r2SCAN meta-GGA predicts that ZrV2GaN (Cmcm) has a mean V–neighbor distance (2 nearest neighbors) of 2.015 angstrom.